Computed values

* MgPtAu4 in Cmmm: r2SCAN density 16.54 g/cm³, cohesive energy 3.85 eV/atom, states at Fermi level 0.25 per eV per atom